melt-quenched amorphous InGaZnO4 (quench rate 270 K/ps), Zn atom (neighbours O at 2.01, 2.01, 2.06 and 2.06 Å; H at 2.02 Å; nearest metal Ga at 2.83 Å; 1.8 Å from the defect) at an O vacancy holding one H (charge 0; as H on metal; the missing O was bonded to 2 In, 1 Ga and 1 Zn; nearest metals Ga at 1.8 Å, Zn at 1.8 Å, In at 2.3 Å, In at 3.5 Å and In at 3.6 Å) by r²SCAN (remark: not checked against measurements; a learned potential made the glass; the isotropic part lacks core polarization; this form is never the stable one in HSE06) → isotropic HFCC of ⁶⁷Zn 6.2 MHz, ⁶⁷Zn hyperfine principal value (smallest in magnitude) 4.8 MHz, ⁶⁷Zn HFC tensor principal value of intermediate magnitude 5.9 MHz, principal ⁶⁷Zn HFCC (largest in magnitude) 8.0 MHz